Computed values

SrGa2O4 (Ama2), (010) surface, ending in Sr2O2 over Ga2O2, from the bulk band edges by DFT-r2SCAN → VBM depth below vacuum 5.66 eV
HP-clinoenstatite MgSiO<sub>3</sub>, native Si interstitial (Si<sub>i</sub>) by r²SCAN with HSE06 band edges → zero-phonon line (ZPL) for hole capture at q = +2 3.51 eV, reorganization energy for hole capture by the q = +2 defect 2.70 eV
Cs<sub>2</sub>MnSnTe<sub>4</sub> (001) surface (Fddd), Cs-terminated, with 2 Te beneath, from the bulk band edges by DFT-HSE06 → CBM depth below vacuum 3.22 eV
Ba4Ga2O7 (P21/c), Ba and Ga on each other's sites, charge: 0 by DFT-r2SCAN (remark: ends as another defect, in which an exchanged atom lies far from the site that it was given) → antisite pair formation energy (nearby sites) 2.78 eV
LaYO<sub>3</sub> (011) surface (Ibca), LaO-terminated, with O beneath and, on the other side, O-terminated, with Y beneath by DFT-r2SCAN → average surface energy of the two slab faces 1.06 J/m^2, E<sub>SS</sub> − E<sub>V</sub> (filled surface states) 0.19 eV, energy of the lowest unoccupied surface state below the CBM 0.61 eV, half the trace of the mean surface stress tensor (tensile positive) 0.3 N/m
Ca<sub>2</sub>NF (Fd-3m), N antisite on the F site (N<sub>F</sub>) by r²SCAN with HSE06 band edges (remark: further charges may be stable) → number of unpaired electrons (q = -1) 1, number of unpaired electrons (q = -2) 0.00
orthorhombic CoSe2 (Pnnm), dilute N solute on Se's site by DFT-r2SCAN → enthalpy of dissolution per solute atom at saturation 2.66 eV, solute relaxation volume -14.7 Å³ per solute atom, impurity moment μ<sub>imp</sub> -0.3 Bohr magnetons
SrMg<sub>2</sub>V<sub>2</sub>O<sub>8</sub> (110) surface (I4<sub>1</sub>cd), terminated by half a layer of O, with O (out of MgV<sub>2</sub>O<sub>4</sub>), MgV<sub>2</sub>O<sub>3</sub> (out of MgV<sub>2</sub>O<sub>4</sub>), half a layer of O and O beneath, from the bulk band edges by DFT-HSE06 → CBM depth below vacuum 4.57 eV
monoclinic ZrO<sub>2</sub> (P2<sub>1</sub>/c), Mg-Ti pair (Mg<sub>Zr</sub>–Ti<sub>Zr</sub>) by PBE0 → (0/2-) CTL above the VBM 1.73 eV, (2-/3-) CTL above the VBM 4.64 eV
Ba<sub>2</sub>ZnTeO<sub>6</sub> (100) surface (Fm-3m), O-terminated, with 2 Ba beneath, from the bulk band edges by DFT-r2SCAN → CBM depth below vacuum 2.42 eV
Sr<sub>2</sub>LaGaO<sub>5</sub> (Fmmm), vacant O site (Va<sub>O</sub>), site multiplicity 8, Wyckoff letter e, coordinates 0.25 0.25 0 by r²SCAN with HSE06 band edges (remark: further charges may be stable) → zero-phonon line (ZPL) for hole capture at q = +1 3.43 eV, reorganization energy for hole capture by the q = +1 defect 0.94 eV, mean energy of the phonons coupled to hole capture by a centre of charge +1 43 meV, HR factor S, lower limit (h⁺ capture, charge state +1) 21.8, classical barrier height E<sub>b</sub> for nonradiative h⁺ capture at q = +1 1.63 eV, emission peak energy for radiative hole capture in charge state +1 2.48 eV
Sc<sub>3</sub>In<sub>2</sub>Ga (100) surface (P4/mmm), terminated by half a layer of In<sub>2</sub>Ga, with 3 Sc beneath by DFT-r2SCAN → displacement of surface indium atoms away from the middle of the slab -0.04 Å, displacement of surface gallium atoms away from the middle of the slab -0.24 Å
Mg<sub>3</sub>Al<sub>2</sub>Si<sub>3</sub>O<sub>12</sub> (Ia-3d), Be dopant on an Al site (Be<sub>Al</sub>) by DFT-HSE06 (remark: further charges may be stable) → (0/-) CTL above the VBM 0.86 eV, (0/-) CTL below the CBM 6.19 eV
β-InSe, hole self-trapping by r²SCAN+rVV10 (remark: no self-trapped carrier was found) → self-trapping energy 0.00 eV
rocksalt NaCl (100) surface (Fm-3m), NaCl-terminated, with NaCl beneath by DFT-r2SCAN → displacement of surface sodium atoms away from the middle of the slab -0.06 Å, displacement of surface chlorine atoms away from the middle of the slab 0.04 Å
Sr<sub>2</sub>TmTaO<sub>6</sub> (10-1) surface (P2<sub>1</sub>/c), O-terminated, with O and O beneath by DFT-r2SCAN → displacement of surface oxygen atoms away from the middle of the slab -0.35 Å
PdAsSe (110) surface (P2<sub>1</sub>3), Se-terminated, with Pd<sub>2</sub>AsSe beneath by DFT-r2SCAN → mean in-plane tensile surface stress 0.9 N/m
ordered Sn<sub>0.5</sub>Ge<sub>0.5</sub>Te (10-14) surface (R-3m), SnGeTe<sub>2</sub>-terminated, with SnGeTe<sub>2</sub> beneath by r²SCAN+rVV10 → mean in-plane tensile surface stress -0.6 N/m
sulvanite-type Cu<sub>3</sub>TaS<sub>4</sub> (P-43m), Mg dopant on a Cu site (Mg<sub>Cu</sub>) by DFT-HSE06 (remark: further charges may be stable) → (+/0) CTL above the VBM 2.22 eV, (+/0) CTL below the CBM 0.70 eV
Mg<sub>4</sub>P<sub>6</sub>N<sub>12</sub>Se (100) surface (I-43m), terminated by half a layer of P, with 2 Mg beneath by DFT-r2SCAN → E<sub>SS</sub> − E<sub>V</sub> (filled surface states) 1.35 eV, energy of the lowest unoccupied surface state below the CBM 2.99 eV, mean in-plane tensile surface stress 3.0 N/m
ordered Mg<sub>0.25</sub>Zn<sub>0.75</sub>S (I-42m), Mg antisite on the Zn site (Mg<sub>Zn</sub>), Wyckoff 4d, x = 0, y = 0.5, z = 0.25, most favourable chemical potentials for this defect by r²SCAN with HSE06 band edges → formation energy at the VBM for charge state +2 1.06 eV, formation energy at the VBM for charge state 0 0.07 eV
Hf<sub>2</sub>ON<sub>2</sub> (I4/mmm), N antisite on the O site (N<sub>O</sub>) by r²SCAN with HSE06 band edges → spectral width of the emission at T = 300 K (e⁻ capture, initial q = 0) 0.52 eV
zinc-blende SiGe (F-43m), B on Ge's site next to interstitial F, an ordered alloy by DFT-HSE06 (remark: B_Ge–F_i(0) can rearrange into a lower defect; B_Ge–F_i can rearrange into a lower defect) → (0/2-) CTL above the VBM 0.85 eV, (0/2-) CTL below the CBM 0.25 eV
BiTi<sub>8</sub>O<sub>7</sub> (Cmmm), diffusion of interstitial O, path: the easiest by r²SCAN on a learned potential's paths → E<sub>mig</sub> 1.23 eV